1. LiO5SiTa in C2/c, No. 15: DFT (PBEsol) enthalpy of formation -2.83 eV per atom
2. AsNi2P in C2/m, No. 12, (010) face, 8.7 Å slab: DFT (PBEsol) surface energy σ 1.16 J m⁻²
3. CaGeSi in R3m, No. 160, (11-20) face, 3.9 Å slab: DFT (PBE) (remark: doubtful) electron affinity (EA) 2.93 eV
4. CdSbSe3, neutral Se vacancy in a sheet, 30-atom cell, from the pure elements: DFT (PBEsol) (remark: doubtful) defect formation energy -0.21 eV
5. Al2As2GaP in I-4m2, No. 119: DFT (PBE) relative permittivity εr (electronic contribution, averaged over directions) 10.21, n∞ (orientational average) 3.195
6. Zn4S3Se in Cm, (010) surface, 9.8 Å film: r²SCAN+rVV10 calculated band-gap energy 2.63 eV
7. FeMoPt2 in P4/mmm, No. 123, (110) face, 7.7 Å slab: DFT (PBEsol) (remark: doubtful) degree of spin polarisation around EF -15.59 %
8. rutile titanium dioxide in P42/mnm, No. 136: DFT (PBEsol) low-frequency dielectric constant 417.6 [measured: static permittivity 114 (rutile, powder state)]